Calculated properties

compound & symmetry & system & functional & remark & result \\
\hline
GeGa4Se7 & Pc & Sb substituting for Se (site 2 of 7), 1 in 28 & r²SCAN & - & length of lattice vector a 7.618 Å; lattice parameter b 6.856 Å; lattice constant c 13.03 Å; ⟨d$_{NN}$⟩ (dopant site, 3-fold coordination) 2.610 Å; ΔV/V (per-atom volumes) 1.046 % \\
orthorhombic In$_2$GaAl$_2$As$_5$ & Imm2, no. 44 & - & HSE & - & length of lattice vector a 4.132 Å; lattice parameter b 4.135 Å; lattice constant c 29.28 Å; volumetric mass density 4.833 g/cm3; mean NN distance 2.505 Å; shortest interatomic distance 2.473 Å \\
tetragonal HfRu$_2$In & P4/mmm, no. 123 & - & r²SCAN & - & length of lattice vector a 4.492 Å; lattice constant c 3.267 Å \\
orthorhombic La$_2$MnIr$_3$Si$_4$ & C222, no. 21 & Al dopant on a Si site ($\mathrm{Al_{Si}}$) (site 3 of 3), substitution level 1/12 & GGA-PBEsol & - & length of lattice vector a 5.892 Å; lattice parameter b 5.892 Å; lattice constant c 10.00 Å; ⟨d$_{NN}$⟩ (dopant site, 5-fold coordination) 2.529 Å; ΔV/V (per-atom volumes) 0.905 % \\
rhombohedral Sn$_2$HfSiO$_6$ & R3, no. 146 & - & rVV10 & - & length of lattice vector a 5.167 Å; lattice constant c 20.31 Å \\
Al3PAsSb & C222 & - & HSE & - & length of lattice vector a 5.772 Å; lattice parameter b 17.31 Å; lattice constant c 5.773 Å \\
V4SnC2Se & P-6m2 & - & r²SCAN & - & length of lattice vector a 3.154 Å; lattice constant c 11.95 Å; volumetric mass density 6.864 g/cm3; mean NN distance 2.223 Å; shortest interatomic distance 2.048 Å \\
tetragonal Nb$_8$CN$_4$ & P4/mmm, no. 123 & P dopant on a N site ($\mathrm{P_{N}}$), P doping level: 12.5% & r²SCAN & - & length of lattice vector a 4.426 Å; lattice constant c 8.909 Å; ⟨d$_{NN}$⟩ (dopant site, 6-fold coordination) 2.378 Å; ΔV/V (per-atom volumes) 4.417 % \\
rhombohedral Mo$_2$Cr$_3$Fe & R$\bar{3}$m, no. 166 & Pb dopant on a Mo site ($\mathrm{Pb_{Mo}}$), substitution level 1/8 & r²SCAN & doubtful: the cells may be in different spin or electronic states, so their differences needn't come from the stated change & length of lattice vector a 4.738 Å; lattice constant c 12.08 Å; ⟨d$_{NN}$⟩ (dopant site, 16-fold coordination) 2.875 Å; ΔV/V (per-atom volumes) 3.646 % \\
monoclinic Ge$_5$Si$_3$ & Pm, no. 6 & Ga dopant on a Si site ($\mathrm{Ga_{Si}}$) (site 2 of 3), substitution level 1/24 & r²SCAN & - & length of lattice vector a 6.492 Å; lattice parameter b 3.929 Å; lattice constant c 6.801 Å; ⟨d$_{NN}$⟩ (dopant site, 4-fold coordination) 2.430 Å; ΔV/V (per-atom volumes) 0.176 % \\
monoclinic Sn$_3$Ge$_2$SiN$_8$ & Cm, no. 8 & - & r²SCAN & - & length of lattice vector a 10.46 Å; lattice parameter b 6.111 Å; lattice constant c 6.040 Å \\
rinneite (K$_3$NaFeCl$_6$) & - & Sr dopant on a K site ($\mathrm{Sr_{K}}$), substitution level 1/12 & r²SCAN & - & length of lattice vector a 11.94 Å; lattice constant c 13.77 Å; ⟨d$_{NN}$⟩ (dopant site, 8-fold coordination) 3.065 Å; ΔV/V (per-atom volumes) -0.993 % \\
MgNi2AuN & P4/mmm & As substituting for N, 16.7% As & r²SCAN & - & length of lattice vector a 3.825 Å; lattice constant c 4.345 Å; ⟨d$_{NN}$⟩ (dopant site, 6-fold coordination) 2.392 Å; ΔV/V (per-atom volumes) 5.762 % \\
SrCaAgBi & F-43m & Sn substituting for Bi, 1 in 8 & r²SCAN & - & length of lattice vector a 7.815 Å; ⟨d$_{NN}$⟩ (dopant site, 8-fold coordination) 3.355 Å; ΔV/V (per-atom volumes) -1.032 % \\
tetragonal CrFe$_2$Pt$_9$ & P4/mmm, no. 123 & - & r²SCAN & not the ground state & length of lattice vector a 3.891 Å; lattice constant c 11.69 Å \\
orthorhombic BaHg$_2$ & Imma, no. 74 & - & r²SCAN & - & length of lattice vector a 5.193 Å; lattice parameter b 8.143 Å; lattice constant c 8.934 Å; volumetric mass density 9.468 g/cm3; mean NN distance 3.188 Å; shortest interatomic distance 2.997 Å \\